gaseous Al(dmae), name: (2-dimethylaminoethoxo)aluminium; ωB97M-V//ωB97X-D3(BJ); Al 3s share of the orbital emptied by vertical ionization 56 %; Al 3p share of the orbital emptied by vertical ionization 21 %; N 2p share of the orbital emptied by vertical ionization 7 %; O 2p share of the orbital emptied by vertical ionization 4 %; C 2p share of the orbital emptied by vertical ionization 4 %; root-mean-square radius of the orbital emptied by vertical ionization 1.8 Å
aqueous protolytic equilibrium [Cd(C6H5N3)(H2O)5]²⁺ ⇄ [Cd(C6H4N3)(H2O)5]⁺ + H⁺, ligand, in any protonation state: benzotriazole; r²SCAN-D4/SMD//B3LYP-D4 with 12 explicit outer waters (remark: the same calculation in ωB97M-V/SMD missed its lab check; the method's mean absolute error on like measurements is 2.6 log units); pKa at 25 °C 5.2
SiHOH* dissociation into OH* and SiH* on Mo(110); RPBE//rev-vdW-DF2; activation barrier from the adsorbed reactant 0.89 eV
amorphous In-Zn mixed oxide with a molar In-to-Zn ratio of 5:1, In atom (bonded to 6 O; 3.92 Å from the defect) at interstitial H (charge -1; as H on metal; nearest metals In at 1.9 Å, In at 2.3 Å, Zn at 2.6 Å, Zn at 2.9 Å and In at 3.2 Å); LAK on r²SCAN geometries (remark: such values missed their lab check, which had only other elements; a learned potential made the glass; usually not the lowest form at this charge); quadrupole coupling C_Q of ¹¹⁵In -267 MHz
the reaction Al(Me-amd)(CH3)* → Al(Me-amd)* + CH3* on Co(0001), Me-amd: N,N'-dimethylacetamidinate; optB88-vdW//rev-vdW-DF2 (remark: the same calculation in rev-vdW-DF2 missed its lab check); activation barrier from the adsorbed reactant 1.70 eV
bare (110) face of tungsten, reaction MoCl5 → MoCl4* + Cl* at a full inhibitor layer of 1,2,4-triazole (bound by triazole → C2H3N3*; 2.7 per nm²), 1.48 nm² cell; optB88-vdW//r²SCAN+rVV10 (remark: not checked against measurements; the inhibitors move aside, over an unknown barrier); reaction energy (from the separated reactants to the adsorbed products) -3.22 eV
vacuum-separated Hf0.5Zr0.5O2 (011) slab containing 8 cation planes and constructed from the non-centrosymmetric orthorhombic structure (space group Pca2_1), polar axis c, Hf and Zr in alternate planes, 1×2 cell, with 1 × (O²⁻ added on the positive face and O²⁻ taken off on the negative face) per 75 Å² cell; one-shot HSE06 on r²SCAN+rVV10 orbitals and geometries (remark: not checked against measurements; rough, as the bare film leaves this phase); energy change from the bare film (per pair of charges put on the faces, negative if favorable) 2.706 eV
otherwise H-covered Ge(001)-2×1, reaction H2Se(g) → SeH* + H* (dissociative adsorption) at the two atoms of one dimer (bare Ge and bare Ge), 2.56 nm² cell; HSE06-D3(BJ)//r²SCAN+rVV10 (remark: r2SCAN+rVV10 missed its lab check on barriers); activation barrier (from the adsorbed state) 0.12 eV; transition-state energy (relative to the separated reactants) -0.69 eV; reverse barrier 1.45 eV